unpassivated a-Al2O3, one impact of a neutral 25 eV Ar atom, incident along the normal, aimed at a point 0.1 Å from the middle of the widest gap between the top atoms, trajectory axis 0.60 Å from O sitting 1.6 Å below the top and 1.78 Å from Al sitting 1.7 Å below the top, slab temperature 0 K
functional: r²SCAN molecular dynamics
remark: one trajectory, not a mean; a learned potential made the glass
maximum depth d_max of Ar below the topmost host atom (negative above it): 1.70 angstrom
smallest projectile–Al internuclear distance during the collision: 2.12 angstrom
smallest projectile–O internuclear distance during the collision: 1.69 angstrom

monoclinic HfO2(-111) after chlorination, with terminal and bridging Cl densities of 2.3 and 6.9 per nm², one impact of a neutral 50 eV Ar atom, perpendicular incidence, path 0.48 Å from Cl lying 1.1 Å above the top and 1.72 Å from Hf lying 0.6 Å below the top, slab temperature 0 K
functional: r²SCAN molecular dynamics
remark: one trajectory, not a mean
maximum depth d_max of Ar below the topmost host atom (negative above it): -0.88 angstrom
smallest projectile–Cl internuclear distance during the collision: 1.41 angstrom
smallest projectile–Hf internuclear distance during the collision: 2.53 angstrom
smallest projectile–O internuclear distance during the collision: 2.24 angstrom
max. recoil energy (target O atoms): 3.96 eV
max. recoil energy (target Hf atoms): 6.75 eV